{"formula": "bare C54-TiSi2(001)", "case": "O atom (in Cl2MoO; bonded to Mo, and to Si and Ti of the surface) of reacted MoOCl4 (split into Cl2Mo (on Si and Ti), O (on Si and Ti) and 2 × Cl (on Ti)), coverage 0.64 per nm²", "xc": "r2SCAN ΔSCF on r2SCAN+rVV10 geometries", "remark": "not checked against measurements; the thin slab distorts; the surface is metastable, as it has a lower form; other products may be lower", "O 1s binding energy shift relative to O bonded to Mo in gas-phase MoOCl4 (work function of the adsorbate-free surface added) [eV]": -5.17, "O 1s BE shift, initial-state part (adsorbate-free surface WF added, reference: O bonded to Mo in gas-phase MoOCl4) [eV]": -3.13, "electronic relaxation part of the work-function-corrected oxygen 1s XPS shift vs. O attached to Mo in MoOCl4 vapour (Φ of the adsorbate-free surface added) [eV]": -2.04}